Simulation summary

Calculations on a Cl dopant on an O site next to an Y dopant on a Zr site in m-zirconium(IV) oxide (charge +1, spin 1/2, on the O site with 3 Zr at a mean 2.09 Å, about C1 symmetry, nucleus: Zr with 6 O at 2.02 to 2.30 Å and 1 Cl at 2.47 Å, 2.3 Å from the atom with the most spin) with DD-PBE0 on HSE06 geometries (remark: this charge is never the stable one) yield a quadrupole coupling eQVzz/h of ⁹¹Zr of 52.3 MHz and a net spin on the atom (in its Voronoi cell) of -0.008 electrons.